Q: What does r2SCAN give for interstitial V at the 90° Shockley partial in cubic silicon (Si) (Fd-3m, cubic) (Burgers vector 1/6⟨112⟩, line along ⟨110⟩, glide plane (111), core structure: glide set, with the double-period reconstruction, one defect per 15.4 Å of line)?
A: The nearest-neighbor distance of V at the dislocation core, charge state +1 is 2.55 Å, the Löwdin atomic charge of V at the dislocation core (defect charge state +1) is 0.68 e, the local magnetic moment of V at the dislocation core, charge state +1 (Hirshfeld partitioning) is 2.71 μB, the lowest-energy site to core center distance (q = +1) is 1.7 Å and the excess Voronoi volume, in the undecorated dislocation core, of the lowest-energy site for defect charge +1 is 3.1 %.